First-principles data

Calculations on germanium at the titanium position in titanium monosilicide (space group Pnma, No. 62) with r²SCAN yield a relaxation volume (192-site supercell) of 6.3 Å³, a distance from the defect atom to the nearest Si atom of 2.36 Å, a displacement of the Ge defect atom from the center of its site of 0.44 Å and a Bader charge of the Ge defect atom of -0.18 e.